Simulation summary

Calculations on trigonal Pt3RhCo6 (space group P3m1) with mTASK yield a magnetic moment of 1.36 μB/atom.